DFT results

Formula & Space group & Case & observed & Method & Result \\
\hline
Ba3Zr2S4Te3 & I4mm & at 4 GPa & - & PBE & a-axis length 5.001 Å; c-axis lattice parameter 28.42 Å; density ρ 5.165 g/cc; mean NN distance 2.731 Å; shortest Zr–neighbor distance in the first coordination shell 2.326 Å; longest Zr bond length in the first coordination shell 2.685 Å \\
CaSO4 & F-43m & 1 GPa & CaSO4 (orthorhombic, Cmcm) at ambient pressure: density = 2.96 g/cm³ (298 K) & PBEsol & a-axis length 8.409 Å; density ρ 1.521 g/cc; mean NN distance 1.592 Å; shortest Ca–neighbor distance in the first coordination shell 2.163 Å; longest Ca bond length in the first coordination shell 2.163 Å; (V − V_0)/V_0 -1.968 % \\